formula, symmetry, system, theory, remark, result
LaI₂, I4/mmm, -, r²SCAN+rVV10, -, E_exf 16.7 meV/Å²; energy cost per atom of exfoliating a layer 86 meV per atom; N(EF) of the monolayer 0.38 per eV per atom; monolayer work function 3.82 eV; monolayer total magnetic moment 0.17 μB per formula unit
(101̄2) PdSrP surface, P6₃/mmc, "outermost layer PdP, subsurface 2 Sr", r2SCAN meta-GGA, -, work function 3.6 eV
IrAs₀.₇₅P₂.₂₅, Im3̄, substitutionally disordered alloy, r2SCAN meta-GGA, -, volume 17 Å³/atom
NaIO2F2, Cmcm, "(010) surface, ending in 2 O over IF2", r2SCAN meta-GGA, -, surface energy per unit area 0.2 J/m²
(4 0 1̄) monoclinic NbTe₂ surface, -, "outermost layer Te, subsurface Te, Te, Nb and Nb", r²SCAN+rVV10, -, work function 5.2 eV
Ti₇HfBa₈O₂₄, I4mm, "neutral vacancy on the Hf sublattice (V(Hf)), Hf-rich", r2SCAN meta-GGA, -, E_f 14.8 eV
Hf₃SiO₈, I4̄2m, "Cl-on-O substitution (Cl(O)), site 8i at 0.2 0.2 0.42, in the growth that favours it most", r²SCAN with HSE06 band edges, further charges may be stable, charge-state +1 formation energy (EF at the VB maximum) -2.13 eV; charge-state 0 formation energy (EF at the VB maximum) 3.38 eV
PdSi2, Cmce, "(100) surface, ending in half a plane of Si over Pd", r2SCAN meta-GGA, -, surface energy per unit area 1.1 J/m²
GdₓY₁₋ₓVO₃ (x = 0.5), Pnma, substitutionally disordered alloy, r²SCAN+U, -, ΔHf -3.3 eV per atom
SnKPS₄, P2₁/c, self-localized hole, r2SCAN meta-GGA, -, stabilisation energy of the self-trapped state 0.36 eV; trap level above the valence band edge 1.16 eV; energy cost of the lattice distortion 0.80 eV; hopping activation energy Ea 0.23 eV
θ-Al₂O₃, C2/m, Ga-vacancy pair (Ga(Al)–V(O)), r2SCAN meta-GGA, -, acceptor ionization energy (0/−) 5.43 eV; charge-state transition level (−/2−) referenced to the VBM 5.63 eV
(1 0 0) In₂SiS₃ surface, P1̄, "outermost layer In, subsurface S, from the bulk band edges", HSE06 hybrid DFT, -, conduction band minimum below the vacuum level 3.2 eV